Within a learned potential, on slabs that it relaxed and DFT didn't, GaGeO2 in R-3m is found to have a weighted surface energy ⟨γ⟩ from the Wulff construction (slabs optimised with an ML potential, not with DFT) of 0.90 J m⁻², a surface area share of the dominant form in the equilibrium morphology (slabs relaxed by ML potential, not DFT) of 35 %, a Wulff shape flatness (MLIP-relaxed slabs, no DFT relaxation) of 1.26, an elongation of the Wulff construction from slabs optimized with a machine learning interatomic potential but not with DFT of 1 and a Wulff shape sphericity (MLIP-relaxed slabs, no DFT relaxation) of 0.93.
Within a learned potential, on slabs that it relaxed and DFT didn't, CaBiO2Cl in P21/m is found to have a weighted surface energy ⟨γ⟩ from the Wulff construction (slabs optimised with an ML potential, not with DFT) of 0.54 J m⁻², a surface area share of the dominant form in the equilibrium morphology (slabs relaxed by ML potential, not DFT) of 29 %, a Wulff shape flatness (MLIP-relaxed slabs, no DFT relaxation) of 1.63, an elongation of the Wulff construction from slabs optimized with a machine learning interatomic potential but not with DFT of 1.174 and a Wulff shape sphericity (MLIP-relaxed slabs, no DFT relaxation) of 0.85.
K2Ag4S3 in C2/m was studied in a learned potential, on slabs that it relaxed and DFT didn't, where its weighted surface energy ⟨γ⟩ from the Wulff construction (slabs optimised with an ML potential, not with DFT) equals 0.43 J m⁻², its surface area share of the dominant form in the equilibrium morphology (slabs relaxed by ML potential, not DFT) equals 35 %, its Wulff shape flatness (MLIP-relaxed slabs, no DFT relaxation) equals 1.433, its elongation of the Wulff construction from slabs optimized with a machine learning interatomic potential but not with DFT equals 1.1 and its Wulff shape sphericity (MLIP-relaxed slabs, no DFT relaxation) equals 0.91.
Hf2TiO6 in P42/mnm was studied in a learned potential, on slabs that it relaxed and DFT didn't, where its weighted surface energy ⟨γ⟩ from the Wulff construction (slabs optimised with an ML potential, not with DFT) equals 1.32 J m⁻², its surface area share of the dominant form in the equilibrium morphology (slabs relaxed by ML potential, not DFT) equals 55 %, its Wulff shape flatness (MLIP-relaxed slabs, no DFT relaxation) equals 1, its elongation of the Wulff construction from slabs optimized with a machine learning interatomic potential but not with DFT equals 1.42 and its Wulff shape sphericity (MLIP-relaxed slabs, no DFT relaxation) equals 0.89.
Within a learned potential, on slabs that it relaxed and DFT didn't, SrSb2 in C2/m (face: (1 1 0)) is found to have a weighted surface energy ⟨γ⟩ from the Wulff construction (slabs optimised with an ML potential, not with DFT) of 0.39 J m⁻², a surface area share of the dominant form in the equilibrium morphology (slabs relaxed by ML potential, not DFT) of 41 %, a Wulff shape flatness (MLIP-relaxed slabs, no DFT relaxation) of 1.546, an elongation of the Wulff construction from slabs optimized with a machine learning interatomic potential but not with DFT of 1.18, a Wulff shape sphericity (MLIP-relaxed slabs, no DFT relaxation) of 0.86 and a relative area of the {110} form in the equilibrium morphology (slabs optimised with a machine-learning force field, not by DFT) of 13 %.
CaCrP2O7 in P-1 was studied in a learned potential, on slabs that it relaxed and DFT didn't, where its weighted surface energy ⟨γ⟩ from the Wulff construction (slabs optimised with an ML potential, not with DFT) equals 0.73 J m⁻², its surface area share of the dominant form in the equilibrium morphology (slabs relaxed by ML potential, not DFT) equals 22 %, its Wulff shape flatness (MLIP-relaxed slabs, no DFT relaxation) equals 1.39, its elongation of the Wulff construction from slabs optimized with a machine learning interatomic potential but not with DFT equals 1.11 and its Wulff shape sphericity (MLIP-relaxed slabs, no DFT relaxation) equals 0.88.
Within a learned potential, on slabs that it relaxed and DFT didn't, LaGaSn in Cmcm is found to have a weighted surface energy ⟨γ⟩ from the Wulff construction (slabs optimised with an ML potential, not with DFT) of 0.71 J m⁻², a surface area share of the dominant form in the equilibrium morphology (slabs relaxed by ML potential, not DFT) of 22 %, a Wulff shape flatness (MLIP-relaxed slabs, no DFT relaxation) of 1.076, an elongation of the Wulff construction from slabs optimized with a machine learning interatomic potential but not with DFT of 1.03 and a Wulff shape sphericity (MLIP-relaxed slabs, no DFT relaxation) of 0.97.
Within a learned potential, on slabs that it relaxed and DFT didn't, cubic AlV2O4 (face: (0 0 1)) is found to have a weighted surface energy ⟨γ⟩ from the Wulff construction (slabs optimised with an ML potential, not with DFT) of 2.08 J m⁻², a surface area share of the dominant form in the equilibrium morphology (slabs relaxed by ML potential, not DFT) of 54 %, a Wulff shape flatness (MLIP-relaxed slabs, no DFT relaxation) of 1, an elongation of the Wulff construction from slabs optimized with a machine learning interatomic potential but not with DFT of 1, a Wulff shape sphericity (MLIP-relaxed slabs, no DFT relaxation) of 0.96 and a relative area of the {001} form in the equilibrium morphology (slabs optimised with a machine-learning force field, not by DFT) of 3.9 %.
Within a learned potential, on slabs that it relaxed and DFT didn't, Lu2Co2O7 in Fd-3m is found to have a weighted surface energy ⟨γ⟩ from the Wulff construction (slabs optimised with an ML potential, not with DFT) of 1.52 J m⁻², a surface area share of the dominant form in the equilibrium morphology (slabs relaxed by ML potential, not DFT) of 60 %, a Wulff shape flatness (MLIP-relaxed slabs, no DFT relaxation) of 1, an elongation of the Wulff construction from slabs optimized with a machine learning interatomic potential but not with DFT of 1 and a Wulff shape sphericity (MLIP-relaxed slabs, no DFT relaxation) of 0.92.
Within a learned potential, on slabs that it relaxed and DFT didn't, BaLa5Se8 in I-4 (face: (0 0 1)) is found to have a weighted surface energy ⟨γ⟩ from the Wulff construction (slabs optimised with an ML potential, not with DFT) of 0.82 J m⁻², a surface area share of the dominant form in the equilibrium morphology (slabs relaxed by ML potential, not DFT) of 14 %, a Wulff shape flatness (MLIP-relaxed slabs, no DFT relaxation) of 1, an elongation of the Wulff construction from slabs optimized with a machine learning interatomic potential but not with DFT of 1.01, a Wulff shape sphericity (MLIP-relaxed slabs, no DFT relaxation) of 0.98 and a relative area of the {001} form in the equilibrium morphology (slabs optimised with a machine-learning force field, not by DFT) of 5.4 %.
Within a learned potential, on slabs that it relaxed and DFT didn't, Pd5Se4 in P21/c is found to have a weighted surface energy ⟨γ⟩ from the Wulff construction (slabs optimised with an ML potential, not with DFT) of 1.03 J m⁻², a surface area share of the dominant form in the equilibrium morphology (slabs relaxed by ML potential, not DFT) of 17 %, a Wulff shape flatness (MLIP-relaxed slabs, no DFT relaxation) of 1.254, an elongation of the Wulff construction from slabs optimized with a machine learning interatomic potential but not with DFT of 1.12 and a Wulff shape sphericity (MLIP-relaxed slabs, no DFT relaxation) of 0.95.
Within a learned potential, on slabs that it relaxed and DFT didn't, stannite Cu2CdSiTe4 in I-42m is found to have a weighted surface energy ⟨γ⟩ from the Wulff construction (slabs optimised with an ML potential, not with DFT) of 0.52 J m⁻², a surface area share of the dominant form in the equilibrium morphology (slabs relaxed by ML potential, not DFT) of 33 %, a Wulff shape flatness (MLIP-relaxed slabs, no DFT relaxation) of 1.36, an elongation of the Wulff construction from slabs optimized with a machine learning interatomic potential but not with DFT of 1 and a Wulff shape sphericity (MLIP-relaxed slabs, no DFT relaxation) of 0.938.
Within a learned potential, on slabs that it relaxed and DFT didn't, Sc4BiS2 in Pnma is found to have a weighted surface energy ⟨γ⟩ from the Wulff construction (slabs optimised with an ML potential, not with DFT) of 1.06 J m⁻², a surface area share of the dominant form in the equilibrium morphology (slabs relaxed by ML potential, not DFT) of 29 %, a Wulff shape flatness (MLIP-relaxed slabs, no DFT relaxation) of 1.141, an elongation of the Wulff construction from slabs optimized with a machine learning interatomic potential but not with DFT of 1.04 and a Wulff shape sphericity (MLIP-relaxed slabs, no DFT relaxation) of 0.94.
EuGaSn in P63/mmc was studied in a learned potential, on slabs that it relaxed and DFT didn't, where its weighted surface energy ⟨γ⟩ from the Wulff construction (slabs optimised with an ML potential, not with DFT) equals 0.803 J m⁻², its surface area share of the dominant form in the equilibrium morphology (slabs relaxed by ML potential, not DFT) equals 73 %, its Wulff shape flatness (MLIP-relaxed slabs, no DFT relaxation) equals 1.12, its elongation of the Wulff construction from slabs optimized with a machine learning interatomic potential but not with DFT equals 1 and its Wulff shape sphericity (MLIP-relaxed slabs, no DFT relaxation) equals 0.92.
V2P3O10 in P21/m was studied in a learned potential, on slabs that it relaxed and DFT didn't, where its weighted surface energy ⟨γ⟩ from the Wulff construction (slabs optimised with an ML potential, not with DFT) equals 1.03 J m⁻², its surface area share of the dominant form in the equilibrium morphology (slabs relaxed by ML potential, not DFT) equals 38 %, its Wulff shape flatness (MLIP-relaxed slabs, no DFT relaxation) equals 1.2, its elongation of the Wulff construction from slabs optimized with a machine learning interatomic potential but not with DFT equals 1.11 and its Wulff shape sphericity (MLIP-relaxed slabs, no DFT relaxation) equals 0.92.
Within a learned potential, on slabs that it relaxed and DFT didn't, TiBi4 in P4/mcc (face: (0 0 1)) is found to have a weighted surface energy ⟨γ⟩ from the Wulff construction (slabs optimised with an ML potential, not with DFT) of 0.42 J m⁻², a surface area share of the dominant form in the equilibrium morphology (slabs relaxed by ML potential, not DFT) of 41 %, a Wulff shape flatness (MLIP-relaxed slabs, no DFT relaxation) of 1, an elongation of the Wulff construction from slabs optimized with a machine learning interatomic potential but not with DFT of 2.02, a Wulff shape sphericity (MLIP-relaxed slabs, no DFT relaxation) of 0.87 and a relative area of the {001} form in the equilibrium morphology (slabs optimised with a machine-learning force field, not by DFT) of 5 %.
α-SrSiO3 was studied in a learned potential, on slabs that it relaxed and DFT didn't, where its weighted surface energy ⟨γ⟩ from the Wulff construction (slabs optimised with an ML potential, not with DFT) equals 0.95 J m⁻², its surface area share of the dominant form in the equilibrium morphology (slabs relaxed by ML potential, not DFT) equals 25 %, its Wulff shape flatness (MLIP-relaxed slabs, no DFT relaxation) equals 1.1, its elongation of the Wulff construction from slabs optimized with a machine learning interatomic potential but not with DFT equals 1.39 and its Wulff shape sphericity (MLIP-relaxed slabs, no DFT relaxation) equals 0.901.
Cs2Hg3Se4 in Ibam was studied in a learned potential, on slabs that it relaxed and DFT didn't, where its weighted surface energy ⟨γ⟩ from the Wulff construction (slabs optimised with an ML potential, not with DFT) equals 0.30 J m⁻², its surface area share of the dominant form in the equilibrium morphology (slabs relaxed by ML potential, not DFT) equals 39 %, its Wulff shape flatness (MLIP-relaxed slabs, no DFT relaxation) equals 1.19, its elongation of the Wulff construction from slabs optimized with a machine learning interatomic potential but not with DFT equals 1.236 and its Wulff shape sphericity (MLIP-relaxed slabs, no DFT relaxation) equals 0.94.
Within a learned potential, on slabs that it relaxed and DFT didn't, pyrochlore Dy2Zr2O7 is found to have a weighted surface energy ⟨γ⟩ from the Wulff construction (slabs optimised with an ML potential, not with DFT) of 1.31 J m⁻², a surface area share of the dominant form in the equilibrium morphology (slabs relaxed by ML potential, not DFT) of 100 %, a Wulff shape flatness (MLIP-relaxed slabs, no DFT relaxation) of 1, an elongation of the Wulff construction from slabs optimized with a machine learning interatomic potential but not with DFT of 1 and a Wulff shape sphericity (MLIP-relaxed slabs, no DFT relaxation) of 0.927.
Within a learned potential, on slabs that it relaxed and DFT didn't, CuAl3As2Se2 in P-4m2 (face: (1 1 4)) is found to have a weighted surface energy ⟨γ⟩ from the Wulff construction (slabs optimised with an ML potential, not with DFT) of 0.68 J m⁻², a surface area share of the dominant form in the equilibrium morphology (slabs relaxed by ML potential, not DFT) of 40 %, a Wulff shape flatness (MLIP-relaxed slabs, no DFT relaxation) of 2.17, an elongation of the Wulff construction from slabs optimized with a machine learning interatomic potential but not with DFT of 1, a Wulff shape sphericity (MLIP-relaxed slabs, no DFT relaxation) of 0.83 and a relative area of the {114} form in the equilibrium morphology (slabs optimised with a machine-learning force field, not by DFT) of 33 %.
HoPtIn in P-62m (face: (0 0 1)) was studied in a learned potential, on slabs that it relaxed and DFT didn't, where its weighted surface energy ⟨γ⟩ from the Wulff construction (slabs optimised with an ML potential, not with DFT) equals 1.50 J m⁻², its surface area share of the dominant form in the equilibrium morphology (slabs relaxed by ML potential, not DFT) equals 50 %, its Wulff shape flatness (MLIP-relaxed slabs, no DFT relaxation) equals 1.098, its elongation of the Wulff construction from slabs optimized with a machine learning interatomic potential but not with DFT equals 1, its Wulff shape sphericity (MLIP-relaxed slabs, no DFT relaxation) equals 0.96 and its relative area of the {001} form in the equilibrium morphology (slabs optimised with a machine-learning force field, not by DFT) equals 1 %.
Zn3In2Se6 in Cm was studied in a learned potential, on slabs that it relaxed and DFT didn't, where its weighted surface energy ⟨γ⟩ from the Wulff construction (slabs optimised with an ML potential, not with DFT) equals 0.63 J m⁻², its surface area share of the dominant form in the equilibrium morphology (slabs relaxed by ML potential, not DFT) equals 34 %, its Wulff shape flatness (MLIP-relaxed slabs, no DFT relaxation) equals 1.06, its elongation of the Wulff construction from slabs optimized with a machine learning interatomic potential but not with DFT equals 1.1 and its Wulff shape sphericity (MLIP-relaxed slabs, no DFT relaxation) equals 0.91.
BaZrF6 in Cmme was studied in a learned potential, on slabs that it relaxed and DFT didn't, where its weighted surface energy ⟨γ⟩ from the Wulff construction (slabs optimised with an ML potential, not with DFT) equals 0.48 J m⁻², its surface area share of the dominant form in the equilibrium morphology (slabs relaxed by ML potential, not DFT) equals 35 %, its Wulff shape flatness (MLIP-relaxed slabs, no DFT relaxation) equals 1.52, its elongation of the Wulff construction from slabs optimized with a machine learning interatomic potential but not with DFT equals 1.14 and its Wulff shape sphericity (MLIP-relaxed slabs, no DFT relaxation) equals 0.88.
Within a learned potential, on slabs that it relaxed and DFT didn't, Ni2B in I4/mcm is found to have a weighted surface energy ⟨γ⟩ from the Wulff construction (slabs optimised with an ML potential, not with DFT) of 2.75 J m⁻², a surface area share of the dominant form in the equilibrium morphology (slabs relaxed by ML potential, not DFT) of 52.8 %, a Wulff shape flatness (MLIP-relaxed slabs, no DFT relaxation) of 1.01, an elongation of the Wulff construction from slabs optimized with a machine learning interatomic potential but not with DFT of 1 and a Wulff shape sphericity (MLIP-relaxed slabs, no DFT relaxation) of 0.97.